Computed values

Calculations on TiAuGa2 (space group P4/mmm) with DFT-PBEsol yield a N(E) within ~0.4 eV of EF of 0.472 states/eV per atom.

With DFT-PBEsol, we obtain for a (100) slab of CoGa₃ (space group No. 136) (thickness t = 15.5 Å) a work function of 4.53 eV.

With DFT-r2SCAN, we obtain for CuPtSc (space group No. 107) a cell length a of 3.389 angstrom, a lattice constant c of 8.354 angstrom, a ρ of 10.51 g cm⁻³, an avg. NN distance rNN of 2.733 angstrom and a smallest interatomic separation of 2.725 angstrom.

With HSE03+SOC, we obtain for a (101̄1) slab of yttrium scandate (YScO₃) (space group No. 148) (thickness t = 4.5 Å) (remark: doubtful: it includes the strain energy of another functional's geometry) a surface energy per unit area of 1.44 J m⁻².

Calculations on a (100) slab of AuIn₂Pd₂ (space group No. 127) (thickness t = 3.7 Å) with DFT-PBEsol yield a surface energy per unit area of 1.26 J m⁻².

Calculations on a (101̄0) slab of AuBi₂Ni (space group No. 164) (thickness t = 3.8 Å) with DFT-PBEsol yield a N(E) within ~0.2 eV of EF of 0.244 states/eV per atom.

Calculations on Sc4ZrCu5 (space group P4/mmm) with DFT-HSE06 (remark: doubtful: it includes the strain energy of another functional's geometry) yield an E_f of -0.23 eV atom⁻¹.

Calculations on the neutral hafnium vacancy (Vac_Hf) in Ga₄HfV₂ (space group No. 139) (pure-element reservoirs, 28-atom supercell) with DFT-HSE06 (remark: doubtful: it includes the strain energy of another functional's geometry) yield an energy of formation of 1.99 eV.

Calculations on a sheet of scandium oxyiodide (ScOI) with DFT-HSE06 yield a theoretical maximum gap around the Fermi energy of 3.097 eV and a theoretical energy of the lowest unoccupied state relative to the highest occupied state of 3.097 eV.

Calculations on the (100) surface of GeSiC2 (space group Ama2) (7.9 Å film) with r2SCAN+SOC (remark: doubtful: it includes the strain energy of another functional's geometry) yield a surface energy per unit area of 0.21 J m⁻².

Calculations on Ru substituting for Si (site 1 of 3) in HP2-SiS2 (space group P21/c) (1 in 12) with DFT-HSE06 yield a theoretical maximum gap around the Fermi energy of 1.824 eV and a theoretical energy of the lowest unoccupied state relative to the highest occupied state of 1.824 eV.

Calculations on Fr₂MgSe₂ (space group No. 72) with MS-PBEl yield an orientationally averaged effective hole mass (harmonic average) of 1.537 m_e.

Calculations on In₃S₆Sb (space group No. 11) with MACE-MPA-0 (machine-learned potential) yield an E_f of -0.46 eV atom⁻¹.

Calculations on a magnesium substitutional on silver (Mg_Ag) in AgBi₂FO₃ (space group No. 11) (1 out of 4) with DFT (LDA) (remark: doubtful: it includes the strain energy of another functional's geometry) yield a substitution energy E_sub of -2.99 eV.

With DFT-HSE06, we obtain for Cu₂RuW (space group No. 123) an elastic stiffness c33 of 263.1 GPa, an elastic stiffness c44 of 112.9 GPa, a Voigt-Reuss-Hill Poisson ratio ν_VRH of 0.374, a polycrystalline longitudinal sound velocity of 4.953 km s⁻¹, a speed of sound (shear waves, polycrystal) of 2.221 km s⁻¹ and a θD from the mean sound velocity of 315.2 K.

Calculations on NbW4Si10 (space group I4/mmm) with MACE-MPA-0 (machine-learned potential) yield a bulk elastic modulus of 288 GPa.

With DFT-r2SCAN, we obtain for AuLaS₂ (space group No. 57) a cell length a of 6.344 angstrom, a cell parameter along the b axis of 7.392 angstrom and a lattice constant c of 7.867 angstrom.

Calculations on Al₄Co₂PtRu (space group No. 166) with DFT-r2SCAN yield a N(E) within ~0.4 eV of EF of 0.415 states/eV per atom.

Calculations on a rhodium substitutional on germanium (Rh_Ge) in LiNbO3-type zinc metagermanate (space group No. 161) (with 12.5% rhodium) with DFT-HSE06 yield a theoretical maximum gap around the Fermi energy of 1.727 eV, a theoretical energy of the lowest unoccupied state relative to the highest occupied state of 1.642 eV, a net magnetic moment of the simulation cell (spin only) of 1 Bohr magnetons and a maximum site-projected spin moment of 0.696 Bohr magnetons.

With DFT-HSE06, we obtain for a (100) slab of InNi₅ (space group No. 65) (thickness t = 7.3 Å) a N(E) within ~0.2 eV of EF of 0.265 states/eV per atom, a spin polarization P close to the Fermi level of 11.90 % and a maximum site-projected spin moment of 0.960 Bohr magnetons.

Calculations on the (11-20) surface of Pd2In3 (space group P-3m1) (6.8 Å film) with DFT-HSE06 yield a theoretical energy band gap of 0.00 eV.

With DFT-HSE06, we obtain for a (101) slab of Cd₂GeSe₄ (space group No. 121) (thickness t = 15.7 Å) a theoretical energy band gap of 2.38 eV.

Calculations on a sheet of GeInSbTe₄ (space group No. 160) (2-layer-thick film) with optPBE-vdW (remark: doubtful) yield a conduction band minimum below the vacuum level of 5.36 eV.

With DFT-PBEsol, we obtain for a (112̄0) slab of GaN₂NiTi₄ (space group No. 187) (thickness t = 5.9 Å) a work function of 3.27 eV.

Calculations on a (010) slab of AlIn₃N₃P (space group No. 8) (thickness t = 7.1 Å) with LAK yield an ionization energy of 4.41 eV.

Calculations on a sheet of Ge₅S₄Se₈Sn with r2SCAN+D3(BJ) yield an electron band mass of 0.29 m_e.

Calculations on the (110) surface of CaGaI3 (space group C2/m) (6.5 Å film) with HSEsol yield an ionization energy of 6.51 eV.

Calculations on a vanadium substitutional on germanium in Ge₃Sc₅ (space group No. 193) (1 out of 12) with v2-sregTM yield a N(E) within ~0.4 eV of EF of 0.739 states/eV per atom, a spin polarization P close to the Fermi level of -7.59 %, a net magnetic moment of the simulation cell (spin only) of 3.6 Bohr magnetons and a maximum site-projected spin moment of 2.192 Bohr magnetons.

Calculations on Co₅Ir₃RhTi₃ (space group No. 10) with DFT-HSE06 yield an E_f of -0.26 eV atom⁻¹.

With DFT-r2SCAN, we obtain for MnNi2Cu (space group I4/mmm) a V/N of 11.4 A^3/atom.

With TM, we obtain for a (100) slab of Si₂TaZr₂ (space group No. 127) (thickness t = 6.8 Å) (remark: doubtful: it includes the strain energy of another functional's geometry) a surface energy per unit area of 2.97 J m⁻².

Calculations on a (100) slab of Br₂Cl₄Cs₂Ir (space group No. 139) (thickness t = 14.8 Å) with DFT-HSE06 (remark: doubtful: the cells may be in different spin or electronic states, so their differences needn't come from the stated change) yield a theoretical energy band gap of 1.06 eV.